Within r2SCAN+rVV10, B on Se's site in Ge4SeS3 (P-1) (an ordered alloy) (remark: this charge state isn't settled) is found to have a nearest-neighbour B–S distance, charge state +1 of 1.83 Å, an off-center displacement of B (charge state +1) of 2.15 Å, a nearest-neighbour B–Ge distance, charge state -1 of 2.03 Å, an off-center displacement of B (charge state -1) of 0.35 Å, a nearest-neighbour B–Ge distance, charge state -3 of 2.10 Å and an off-center displacement of B (charge state -3) of 0.20 Å.